First-principles data

Ga dangling bond (backed by two As and one O) with added O near the interface of Al2O3 on cation-terminated In0.5Ga0.5As(001), 0.4 Å beneath interface 1 in In0.5Ga0.5As, upper cation-terminated (001) In0.5Ga0.5As–Al2O3 interface
functional: HSE
remark: one site in one model; the site was built around H, so may be tight; a lower structure may be missing; the passivant also bonds to other atoms; includes a wider rearrangement of the stack; not checked against measurements
E_bind of O (isolated-atom reference, positive = stable against loss of the atom), same charge -1 with and without the atom: 5.49 eV
E_b vs. free O atom (E_F = E_c of In0.5Ga0.5As, > 0 if bound): 4.74 eV

Si dangling bond (backed by three O) with added O near the interface of SiO2 on Si0.75Ge0.25(110) strained to Si, 4.3 Å into the a-SiO2 from interface 2
functional: HISS
remark: one site in one model; the site was built around H, so may be tight; a lower structure may be missing; not checked against measurements
E_bind of O (isolated-atom reference, positive = stable against loss of the atom), same charge 0 with and without the atom: 5.04 eV
E_bind of O (isolated-atom reference, positive = stable against loss of the atom), same charge -1 with and without the atom: 7.15 eV
O BE w.r.t. isolated atom (Fermi level at Si0.75Ge0.25 VB maximum, positive = bound): 4.27 eV
O binding energy relative to the gas-phase atom (positive when bound, E_F midway between the VBM and CBM of Si0.75Ge0.25): 5.42 eV
E_b vs. free O atom (E_F = E_c of Si0.75Ge0.25, > 0 if bound): 6.21 eV

an N vacancy with added O near the interface of Al2O3 on Al0.25Ga0.75N(0001), 1.5 Å into the Al0.25Ga0.75N from interface 1, the Ga face, (0001), of Al0.25Ga0.75N against Al2O3
functional: HISS
remark: one site in one model; the defect moves or rebonds away from this site; a lower state of another sort isn't counted; not checked against measurements
O BE w.r.t. isolated atom (Fermi level at Al0.25Ga0.75N VB maximum, positive = bound): 3.28 eV

dangling bond on a Ga atom bonded to three N, with O added, near the interface of Si3N4 on the polar orientations of Al0.25Ga0.75N, depth 0.6 Å in Al0.25Ga0.75N from interface 1 between metal-polar (0001) Al0.25Ga0.75N and Si3N4
functional: HISS
remark: one site in one model; the defect moves or rebonds away from this site; the site was built around H, so may be tight; a lower structure may be missing; the passivant also bonds to other atoms; not checked against measurements
E_bind of O (isolated-atom reference, positive = stable against loss of the atom), same charge -1 with and without the atom: 7.31 eV
E_b vs. free O atom (E_F = E_c of Al0.25Ga0.75N, > 0 if bound): 7.31 eV